MgSnO3 (R3c), at 5 GPa by LDA (remark: doubtful: it includes the strain energy of another functional's geometry) -> enthalpy relative to the R32 structure -19.74 meV/atom
monoclinic NaZn$_{2}$BO$_{3}$F$_{2}$ (C2, monoclinic), at 5 GPa by SevenNet-0 (machine-learned potential) -> enthalpy relative to the R32 structure -65.10 meV/atom